Simulation summary

Cd2HgS2Se [Imm2] by GGA-PBEsol (remark: doubtful: the gap is so narrow that the bands may be inverted) → harmonic mean of the directional hole effective masses 0.080 m_e
ordered MoS0.75SeTe0.25 [Cm], +1.6% strain along the [010] axis, no transverse cell relaxation by GFN1-xTB (tight binding) → harmonic mean of the directional hole effective masses 2.141 m_e
Li2Br3 (lithium bromide) [R-3c], under 2 GPa pressure by r2SCAN+D4 → electronic density of states near the Fermi level (within about 0.2 eV) 0.946 states/eV per atom
ordered In0.5Al0.25Ga0.25Se0.5Te0.5, atomically thin sheet by SCAN (remark: doubtful) → ionization energy 5.97 eV
tetragonal barium metatitanate [P4mm] by HSE → calculated E_g (direct) 3.766 eV [expt.: smallest direct gap 3.05 eV (298 K, optical absorption)]
Cs2VPbBr6 (cesium vanadium lead bromide) [Fm-3m] by revPBE → net magnetic moment μ 0.30 μ_B/atom
LiAgTa2O6 (lithium silver tantalum oxide) [R3] by GGA-PBEsol (remark: doubtful: it includes the strain energy of another functional's geometry) → enthalpy of formation -2.38 eV/atom
La-Mn-Ni compound La2Mn10Ni [I4/mmm] by GGA-PBE → a 4.034 angstrom, unit-cell parameter c 25.64 angstrom
MoZrCN [R3m] by GGA-PBE → average volume per atom 11.3 Å³ per atom
Ti3VO6 (titanium vanadium oxide) [R3], uniaxially strained by +1.5% along [11-20] by MACE-MPA-0 (machine-learned potential) → average volume per atom 10.7 Å³ per atom
Au2Ag7Sn3 [Amm2], +2.4% shear strain between [010] and [100] by r²SCAN → avg. NN distance r_NN 2.905 angstrom, minimum distance from Sn to its nearest neighbors 3.014 angstrom, largest Sn–ligand distance in the first coordination shell 3.160 angstrom
BaO6BrCl [Cc], under biaxial strain of +2.4% in the (010) plane by GGA-PBEsol → largest Ba–ligand distance in the first coordination shell 3.023 angstrom, strain along the (010) plane normal -3.321 %